Calculated properties

Q: What does r2SCAN give for MgFe2O4 (magnesium ferrite) (Imma)?
A: The spin moment of Fe is 3.78 μB.
As measured, MgFe2O4 (spinel, Fd-3m) has an ordered moment of 2.48 μB (for Fe, Fe3+ on octahedral B site, 14 mol% Mg on A sites, neutron diffraction).

Task: estimate the HSE06 result for Ni3S2 (R32).
Answer: spin moment of Ni 0.00 μB